DFT results

HSE06+D3 gives CuInTe2 [I-42d] a net magnetic moment μ of 0.00 μB/atom.

HSE06+D3 gives cubic RuO4 a net magnetic moment μ of 0.00 μB/atom.

r2SCAN gives GdAgTi2O6 [Cmc21] a net magnetic moment μ of 0.00 μB/atom.

r2SCAN gives Ba6Gd2Te3O18 [I4/mmm] (remark: the magnetic order is undecided) a net magnetic moment μ of 0.00 μB/atom.

HSE06 predicts that YIr(BO3)2 [R-3] has a net magnetic moment μ of 0.00 μB/atom.

r²SCAN+U gives SrMn(CO3)2 [P-1] a net magnetic moment μ of 0.00 μB/atom.

r²SCAN+U predicts that Mg6ZnVO8 [P4/mmm] has a net magnetic moment μ of 0.00 μB/atom.

HSE06 gives MgSiTeO6 [P42nm] a net magnetic moment μ of 0.00 μB/atom.

r²SCAN+U predicts that Lu9Cr3Sb4O28 [P2] (remark: the magnetic order is undecided) has a net magnetic moment μ of 0.20 μB/atom.

r²SCAN+rVV10 gives NbTe3Br [C2/c] a net magnetic moment μ of 0.00 μB/atom.

r2SCAN predicts that CsLaNi4P4 [P4/nmm] has a net magnetic moment μ of 0.00 μB/atom.

HSEsol gives MgBeS2 [I-42d] a net magnetic moment μ of 0.00 μB/atom.

PBEsol gives NiBe2Al4 [Cmcm] a net magnetic moment μ of 0.00 μB/atom.

r²SCAN+rVV10 predicts that Bi3SbS6 [P21] has a net magnetic moment μ of 0.00 μB/atom.

r2SCAN predicts that V4PtAu5N2 [P-6m2] (remark: the magnetic order is undecided) has a net magnetic moment μ of 0.00 μB/atom.

r2SCAN gives Sr2HgSbO6 [Fm-3m] a net magnetic moment μ of 0.00 μB/atom.

rev-vdW-DF2 gives Sr2Te5Cl2 [P21/c] a net magnetic moment μ of 0.00 μB/atom.

r2SCAN predicts that Al3Si2 [Pmma] has a net magnetic moment μ of 0.00 μB/atom.

r2SCAN predicts that HgBe5I12 [C2] has a net magnetic moment μ of 0.00 μB/atom.

r²SCAN+rVV10 gives NaSi3As3 [Pbam] a net magnetic moment μ of 0.00 μB/atom.

r2SCAN gives Hf3Ti [P-6m2] (remark: the magnetic order is undecided) a net magnetic moment μ of 0.05 μB/atom.

r2SCAN gives BaNiO3 [P63cm] a net magnetic moment μ of 0.00 μB/atom.

r2SCAN gives TiNb2Al [P42/mmc] a net magnetic moment μ of 0.00 μB/atom.

r²SCAN+rVV10 predicts that orthorhombic AgAlO2 has a net magnetic moment μ of 0.00 μB/atom.

r2SCAN predicts that In8Pb2Sn [I4/mmm] has a net magnetic moment μ of 0.00 μB/atom.

r²SCAN+U gives Ba2CuTeO6 [I4/mmm] a net magnetic moment μ of 0.00 μB/atom.

r²SCAN+rVV10 gives Cs3AlBi2 [Pbca] a net magnetic moment μ of 0.00 μB/atom.

r2SCAN gives Cu2B2SeS3 [C2] a net magnetic moment μ of 0.00 μB/atom.

HSE06 predicts that YCdSbTe [P3m1] has a net magnetic moment μ of 0.00 μB/atom.

r²SCAN+rVV10 gives Ge2AsSe2 [R-3m] a net magnetic moment μ of 0.00 μB/atom.

r2SCAN gives CaCeP2 [I41/amd] a net magnetic moment μ of 0.00 μB/atom.

r2SCAN gives Pd3BiTe [R3] a net magnetic moment μ of 0.00 μB/atom.